Simulation summary

formula & case & method & remark & result \\
\hline
α-cristobalite SiO2(101) with 4.9 single silanols per nm² & Hf atom (in AlCl3HHfO2; bonded to O and 3 Cl, and to O of the surface) of the adsorbed product of the step Al-O-H* + HfCl4 → Al-O-HfCl3* + HCl (earlier: AlMe3 monomer binds at O-H and loses Me as CH4, then H2O replaces the grafted group's Me with OH, releasing CH4 (twice)), coverage 0.61 per nm² & PBEsol ΔSCF on r2SCAN+rVV10 geometries & not checked against measurements; the product may have lower forms; less sure for a transition metal in a compound & XPS chemical shift of Hf 4f7/2 vs. Hf bonded to 4 Cl in HfCl4(g) -1.39 eV \\
amorphous HfO2 with 6.7 OH per nm² & surface Hf atom (bonded to 6 O, and to O of the adsorbate; 3.1 Å below the adsorbate-free surface's top heavy atom) beside reacted hexafluoroacetylacetone (enol) (split into C5HF6O2 (on Hf) and H (on O)), coverage 0.84 per nm² & HSE06 ΔSCF on r2SCAN+rVV10 geometries & its lab check passed, but had no case like this; one small patch, and a learned potential made the glass; other products may be lower; less sure for a transition metal in a compound & Hf 4f7/2 CLS relative to the substrate component 0.69 eV \\